First-principles data

gaseous Hf(NMe2)3(NiPr2); PBE0-D3(BJ); μ: 0.43 D; HOMO level: -5.59 eV; calculated HOMO-LUMO separation: 5.32 eV; zero-point vibrational energy: 1149.8 kJ mol⁻¹; standard entropy S° at 298 K: 718 J/(mol K); harmonic wavenumber of the most intense infrared absorption: 2958 1/cm
Al-terminated Al3Ta(110) with an adlayer of Ta atoms, A = 1.4 nm²; optB88-vdW//rev-vdW-DF2 (remark: not checked against measurements; lies above a mixture of thinner and denser layers in rev-vdW-DF2); average formation energy per adsorbate at a coverage of 15.8 nm⁻², relative to bulk Ta: 0.72 eV
polar orthorhombic (Pca21) HfO2 with Lu on 6.25% of the cation sites and compensating vacancies on 1.56% of the O sites, (001) film at 0% biaxial strain, one quasi-random Hf30Lu2O63 cell; r²SCAN+rVV10 (remark: not checked against measurements); unit-cell parameter a: 5.238 Å; b-axis lattice constant: 5.029 Å; c-axis length: 5.067 Å
Al2O3/4H-SiC(0001), model's 2 C atoms bonded to three Si and one H in the 4H-SiC in a stack; PBEsol on HSE06 geometries (remark: atoms' shifts narrowly missed their lab check; one small model of the interface); mean initial-state C 1s binding-energy shift (relative to the mean line inside the 4H-SiC): -0.10 eV; lowest initial-state C 1s binding-energy shift (relative to the mean line inside the 4H-SiC): -0.19 eV; highest initial-state C 1s binding-energy shift (relative to the mean line inside the 4H-SiC): -0.01 eV
H/Si(001)-(2×1) (fully covered apart from the reacting sites), band of the symmetric Si-H stretch of SiH3 bonded to Ge (one mode per cell) at the reacting site after the step SiH4(g) → SiH3* + H* (at the two atoms of one dimer (bare Ge and bare Ge)), simulation cell of 2.4 nm²; DFT (PBEsol) (remark: not checked against measurements; the product may have lower forms); IR band intensity per simulation cell (electric field along the surface normal): 19 km/mol
α-quartz SiO2 in P3221, interstitial Ir, charge -1, atom: Si with 4 O at 1.66 to 1.77 Å and 1 Ir at 2.28 Å, 2.3 Å from the defect; r²SCAN ΔSCF (remark: such values missed their lab check; the frozen core may make Si's shifts 10 to 20% too large); Si 2p binding energy shift with respect to the pristine bulk: -2.29 eV; initial-state contribution to the Si 2p core-level shift relative to the perfect crystal: -1.61 eV; final-state relaxation contribution to the Si 2p BE shift from the perfect-lattice value: -0.68 eV
GaN(11-20) clean surface, reaction Zn (adatom) + Ga (top layer) → Zn (top layer) + Ga (adatom) (incorporation of an adatom), surface supercell of 1.14 nm²; r²SCAN+rVV10; mean Zn–host bond length (Zn as an adatom): 2.47 Å; average Zn–host bond length for Zn in the top layer: 1.95 Å
RuF5* → RuF4* + F* on Ru/Si-terminated RuSi(110) with the CsCl structure; rev-vdW-DF2; breaking Ru-F bond distance at the TS: 2.70 Å; modulus of the imaginary harmonic frequency of the transition structure on a rigid slab: 69 1/cm; net atomic Bader charges summed over the adsorbate in the transition state: -2.08 e; ZPE(TS) − ZPE(reactant state): 0.03 eV